First-principles data

formula, method, remark, "lg(k_rev/s⁻¹) at 300 °C, site-normalised, unit coverages"
Zn(C2H5)2F_ads + MoF4_ads → Mo(C2H5)F4_ads + Zn(C2H5)F_ads over Mo(110), harmonic transition-state theory on optB88-vdW//rev-vdW-DF2, "the same calculation in rev-vdW-DF2 missed its lab check on barriers; the barrier may be far too high, as the path may not begin at the reactant's lowest pose; only an estimate, as no saddle converged", 4.8